With r2SCAN, we obtain for Ni<sub>3</sub>SnS<sub>4</sub> in #5 a shortest Ni–S distance of 2.20 Å and a shortest Sn–S distance of 2.48 Å. Calculations on SrCuTeO<sub>6</sub> in #149 with r2SCAN yield a shortest Te–O distance of 1.92 Å, a shortest Cu–O distance of 1.93 Å and a shortest Sr–O distance of 2.53 Å. With r2SCAN+U+rVV10, we obtain for Tl<sub>2</sub>MnCl<sub>3</sub>F in #71 a shortest Mn–F distance of 2.04 Å, a shortest Mn–Cl distance of 2.55 Å and a shortest Tl–Cl distance of 3.19 Å. With r2SCAN+rVV10, we obtain for KSiSe<sub>3</sub> in #2 a shortest Si–Se distance of 2.20 Å and a shortest K–Se distance of 3.31 Å. With r2SCAN, we obtain for Y<sub>2</sub>Ni<sub>16</sub>Zn in #160 a first-neighbor distance r(Ni–Ni) of 2.35 Å, a shortest Ni–Zn distance of 2.35 Å and a shortest Y–Ni distance of 2.88 Å. With r2SCAN+rVV10, we obtain for Rb<sub>3</sub>Na<sub>3</sub>MgI<sub>8</sub> in #166 a shortest Mg–I distance of 2.98 Å, a shortest Na–I distance of 3.20 Å and a shortest Rb–I distance of 3.59 Å. With r2SCAN+U, we obtain for brownmillerite-type La<sub>2</sub>Co<sub>2</sub>O<sub>5</sub> a shortest Co–O distance of 1.95 Å and a shortest La–O distance of 2.38 Å. With r2SCAN, we obtain for Mg<sub>2</sub>RhAu<sub>5</sub> in #55 a shortest Mg–Au distance of 2.78 Å, a shortest Mg–Rh distance of 2.78 Å and a first-neighbor distance r(Au–Au) of 2.84 Å. With r2SCAN, we obtain for MnPd<sub>8</sub>Sb<sub>2</sub> in #44 a shortest Pd–Sb distance of 2.59 Å, a first-neighbor distance r(Pd–Pd) of 2.64 Å and a shortest Mn–Pd distance of 2.67 Å. With r2SCAN, we obtain for Nb2CrRh in P4/mmm a shortest Nb–Cr distance of 2.65 Å and a shortest Nb–Rh distance of 2.77 Å. Calculations on TiCo<sub>5</sub>Ga<sub>4</sub> in #123 with r2SCAN yield a shortest Co–Ga distance of 2.49 Å and a shortest Ti–Co distance of 2.51 Å. With r2SCAN, we obtain for Na<sub>3</sub>Mg<sub>2</sub>SbO<sub>6</sub> in #12 a shortest Sb–O distance of 2.01 Å, a shortest Mg–O distance of 2.12 Å and a shortest Na–O distance of 2.35 Å. Calculations on BaPdAl<sub>2</sub> in #63 with r2SCAN yield a shortest Pd–Al distance of 2.56 Å and a shortest Ba–Pd distance of 3.23 Å. Calculations on Cs3Rb2NpO6 in C2/m with r2SCAN yield a shortest Np–O distance of 2.03 Å, a shortest Rb–O distance of 2.89 Å and a shortest Cs–O distance of 2.92 Å. Calculations on PtCuGa in #156 with r2SCAN yield a shortest Cu–Ga distance of 2.49 Å and a shortest Pt–Ga distance of 2.54 Å. Calculations on MnPd5S in P4/mmm with r2SCAN yield a shortest Pd–S distance of 2.45 Å, a shortest Mn–Pd distance of 2.78 Å and a first-neighbor distance r(Pd–Pd) of 2.78 Å.